Calculated properties

* hydroxylated (-111) face of monoclinic-phase HfO2 bearing 2.3 terminal and 2.3 bridging OH groups per square nanometer, O atom (bonded to C, and to Hf of the surface; one of 2 alike) of intact adsorbed Cr(CO)6, coverage 0.76 per nm²: r2SCAN on r2SCAN+rVV10 geometries (remark: a bond of the surface opens) Bader charge on O in the ground state -1.24 e, Bader charge on O in the core-hole state, including the charge of the hole -0.76 e, increase in the adsorbate's Bader electron population with the core hole (an overestimate of the charge transfer) 0.16, initial-state O 1s CLS range over like atoms (max − min) 0.07 eV